With r²SCAN, we obtain for FeCo$_{2}$Ga$_{4}$ (Cmmm) a gain of a spin spiral over the lowest collinear order of 0.0 meV per magnetic atom, a twist of the spin spiral of 0 ° per nm and an angle from collinear of the spiral's nearest spins that turn of 0.00 °.

Calculations on SrMnO(BO3) (Pnma) with r2SCAN+U yield a gain of a spin spiral over the lowest collinear order of 0.0 meV per magnetic atom, an angle from collinear of the spiral's nearest spins that turn of 0.00 ° and a twist of the spin spiral of 0 ° per nm.

Calculations on α-NiMoO4 (C2/m) with r2SCAN+U yield a gain of a spin spiral over the lowest collinear order of 0.0 meV per magnetic atom, an angle from collinear of the spiral's nearest spins that turn of 0.00 ° and a twist of the spin spiral of 0 ° per nm.

With r2SCAN+U, we obtain for MnO (P6$_{3}$/m) a gain of a spin spiral over the lowest collinear order of 0.0 meV per magnetic atom, a twist of the spin spiral of 0 ° per nm, an angle from collinear of the spiral's nearest spins that turn of 0.00 ° and a share of a twist's cost that competing couplings take away of 90 %.